DFT results

| crystal | case | method | remark | net Bader charge on the adsorbate [e] | work function change on adsorption [eV] | highest harmonic wavenumber of the adsorbate [cm-1] |
|---|---|---|---|---|---|---|
| N_ad on acac/Rh(111) with an acac areal density of 1.9 nm⁻² | 1.57 nm² cell, acac: acetylacetonate | rev-vdW-DF2 | - | -0.70 | 0.03 | 532 |
| CH2OH on CH2CHCH2/Ir(111) at a precoverage of 2.9 CH2CHCH2/nm² | 1.03 nm² cell | rev-vdW-DF2 | - | -0.14 | -0.03 | 3527 |
| 1,3-cyclohexadiene adsorbed on Mo(110) precovered with 3.6 N(CH3)2 per nm² | 1.12 nm² cell, chd: 1,3-cyclohexadiene | rev-vdW-DF2 | the layer rearranges into a higher form than its reference, and a lower one may exist | -1.02 | -0.07 | 3057 |